Crystal; Case; Functional; Remark; Result
stack of α-In2Se3-type In2S3 (fourfold side down), α-In2Se3-type In2S3 (fourfold side down) and α-In2Se3-type In2S3 (fourfold side up) (bottom to top) in AbBcA BaAcB AcBbA stacking; sites lettered from the bottom, anions in capitals; optB86b-vdW; not checked against measurements; lattice constant a (taken from the isolated layer and kept fixed) 3.882 Å
otherwise clean (110)-oriented InP surface; reaction CH3* → CH3(g) (desorption of a radical) at a surface In atom, a neighbouring P bears nothing, 1.47 nm² cell; rev-vdW-DF2//r2SCAN+rVV10; not checked against measurements; calculated desorption energy 1.10 eV
Σ7(321)[-111] symmetric tilt GB of CsCl-type RuAl with Al replacing Ru; 1.0 solute atoms per nm²; LAK + Landauer transport; "the same calculation in r2SCAN missed its lab check on pure metals' clean boundaries; may not be converged"; "excess specific resistance relative to the clean boundary 0 fΩ m²; resistance–area product (RA) 1.18 fΩ m²; 1 − T̄ (T̄ = mean electron transmission probability) 61.6 %; Landauer conductance per unit area 0.5234 ×10¹⁵ S/m²"
gas-phase electron-impact dissociative ionization e + ZrClI → ZrCl⁺ + I + 2e; -; ωB97M-V//ωB97X-D3(BJ); not checked against measurements; thermochemical threshold at 0 K 10.33 eV